Computed values

We ran MACE-MPA-0 (machine-learned potential) on Na2TlPO4 in Imm2 and found that its E_f is -2.03 eV per atom. We ran HSE06 on TiV2CN2 in P3m1 and found that its spin polarization around the Fermi energy is -61.14 %, its Hill shear modulus is 210.5 GPa, its aggregate Young's modulus Y (VRH) is 515.2 GPa, its single-crystal elastic constant C11 is 578.4 GPa, its single-crystal elastic constant C12 is 192.3 GPa and its single-crystal elastic constant C13 is 97.54 GPa.